hybrid DFT (HSE06) run on HgO₇Ti₃ [Cc] finished: ε_s = 49.3
r2SCAN+rVV10 run on Bi₃NaS₅ [C2/m] finished: ε_s = 79.0
DFT (r2SCAN) run on boron fluoride oxide [Pca2₁] finished: ε_s = 3.9
DFT (PBEsol) run on TlInS2-II [R-3m] finished: ε_s = 38.1; vs expt.: TlInS2 (C2/c): static permittivity 16 (single crystal, along c, approximate, weakly dependent on temperature and frequency)
r2SCAN+rVV10 run on MgHg4S5 [I-4m2] finished: ε_s = 17.1
r2SCAN, with HSE06's ε∞ run on Gd₂O₉Si₃ [P6₃/mcm] finished: ε_s = 8.2
r2SCAN+rVV10 run on S₂Sb [P2₁/c] finished: ε_s = 25.0
r2SCAN+D4 run on O₆TeZr₂ [P2₁/c] finished: ε_s = 26.2